DFT results

Formula; Symmetry; System; Functional; Real part of the complex refractive index at 589 nm with excitonic effects; lab value
LuY₂AlO₆; No. 156; -; HSE06+BSE; 2.169; -
AlInO2; I4mm; -2% uniaxial strain along [110]; HSE06+BSE; 2.478; -
Ca3MgO4; Cmmm; -; HSE06+BSE; 2.011; -
ordered MgZnSn₀.₅Ge₀.₅O₄; No. 12; -; HSE06+BSE; 1.939; -
orthorhombic ZnSiN₂; -; +0.5% biaxial strain in the (001) plane; HSE06+BSE; 2.299; ZnSiN2 (Pna21): refractive index = 2.18 (film, at 676.4 nm, in the basal plane, TM guided mode, assumed to be n_y)
HfSi2GeO8; Cmm2; at 3 GPa; HSE06+BSE; 2.000; -
ilmenite-type MgGeO₃; No. 148; -3% uniaxial strain along [0001], other dimensions held; HSE06+BSE; 1.901; unstrained MgGeO3 (phase not stated): refractive index = 1.741 (at 589 nm, least principal value)
zincblende MgTe; -; -; HSE06+BSE; 2.760; -